{"compound": "hexagonal lithium sulphide", "space_group": "P6₃/mmc", "experiment": "Li2S (fluorite, Fm-3m): density = 1.63 g/cm³ (X-ray)", "method": "r2SCAN meta-GGA", "length of lattice vector a [Å]": 3.911, "unit-cell edge length c [Å]": 7.060, "density ρ [g/cm³]": 1.632, "mean NN distance [Å]": 2.293, "shortest nearest-neighbor distance [Å]": 2.233}
{"compound": "orthorhombic zirconium dioxide", "space_group": "Pca2₁", "system": "barium substituting for zirconium (Ba(Zr)), 1-in-16 replacement", "method": "HSE06 hybrid DFT", "length of lattice vector a [Å]": 5.319, "lattice parameter b [Å]": 5.105, "unit-cell edge length c [Å]": 5.170, "mean dopant-site bond length (CN = 7) [Å]": 2.612, "relative change in volume per atom [%]": 3.635}
{"compound": "Ga8P3As5", "space_group": "Cm", "system": "N substituting for P (site 3 of 3), 1 in 6", "method": "r2SCAN meta-GGA", "length of lattice vector a [Å]": 25.55, "lattice parameter b [Å]": 3.910, "unit-cell edge length c [Å]": 6.776, "mean dopant-site bond length (CN = 4) [Å]": 2.081, "relative change in volume per atom [%]": -3.197}
{"compound": "orthorhombic NbZrHf₂N₄", "space_group": "Pmm2", "system": "molybdenum substituting for niobium (Mo(Nb)), 1-in-4 replacement", "method": "r2SCAN meta-GGA", "length of lattice vector a [Å]": 3.190, "lattice parameter b [Å]": 4.509, "unit-cell edge length c [Å]": 6.403, "mean dopant-site bond length (CN = 6) [Å]": 2.290, "relative change in volume per atom [%]": -0.194}
{"compound": "tetragonal Rh₆MnCr", "space_group": "P4/mmm", "method": "DFT (PBEsol)", "length of lattice vector a [Å]": 5.291, "unit-cell edge length c [Å]": 3.738}
{"compound": "orthorhombic CZGS", "system": "iridium substituting for germanium (Ir(Ge)), 1-in-4 replacement", "method": "r2SCAN meta-GGA", "length of lattice vector a [Å]": 7.499, "lattice parameter b [Å]": 6.428, "unit-cell edge length c [Å]": 6.141, "mean dopant-site bond length (CN = 4) [Å]": 2.266, "relative change in volume per atom [%]": -0.158}
{"compound": "tetragonal Nb₂TiGe₂", "space_group": "P4/mbm", "method": "r2SCAN meta-GGA", "length of lattice vector a [Å]": 6.782, "unit-cell edge length c [Å]": 3.567, "density ρ [g/cm³]": 7.673, "mean NN distance [Å]": 2.591, "Ti–neighbour distance averaged over the 4 closest atoms [Å]": 2.648}
{"compound": "tetragonal Hf₂Ge", "space_group": "I4/mcm", "system": "beryllium substituting for germanium (Be(Ge)), with 12.5% beryllium", "method": "r2SCAN meta-GGA", "length of lattice vector a [Å]": 6.598, "unit-cell edge length c [Å]": 5.245, "mean dopant-site bond length (CN = 10) [Å]": 2.732, "relative change in volume per atom [%]": -0.869}
{"compound": "ZnPbSeTe", "system": "two-dimensional (2D) nanosheet", "method": "r2SCAN meta-GGA", "length of lattice vector a [Å]": 4.266, "vertical distance between the top and bottom atoms [Å]": 4.987}
{"compound": "rhombohedral Sn₂In₃AgS₈", "space_group": "R3m", "system": "tellurium substituting for sulfur (Te(S)) (next to 1 Ag, 2 In and 1 Sn), 1-in-16 replacement", "method": "r2SCAN meta-GGA", "length of lattice vector a [Å]": 8.006, "unit-cell edge length c [Å]": 18.58, "mean dopant-site bond length (CN = 4) [Å]": 2.879, "relative change in volume per atom [%]": 2.520}
{"compound": "hexagonal gadolinium indate", "experiment": "a = 6.33, c = 12.334 Å (hexagonal)", "method": "DFT (PBEsol)", "length of lattice vector a [Å]": 6.335, "unit-cell edge length c [Å]": 12.29}
{"compound": "BeTe", "space_group": "F-43m", "system": "Rh substituting for Be, 1 in 27", "method": "r2SCAN meta-GGA", "length of lattice vector a [Å]": 5.676, "mean dopant-site bond length (CN = 4) [Å]": 2.599, "relative change in volume per atom [%]": 0.933}